compound, space group, theory, quadrupole coupling size (Sr) [MHz], highest NQR line (Sr) [MHz]
Co3Cs2F12Sr, No. 12, r2SCAN+U, 56.6, 8.97